[r2SCAN meta-GGA] Rh2AgAuP4O16 in C2/m (remark: doubtful: the cell and its end members may not have kept one structure): ΔE_mix vs. C2/m RhAgP2O8 and C2/m RhAuP2O8 = -0.739 meV/atom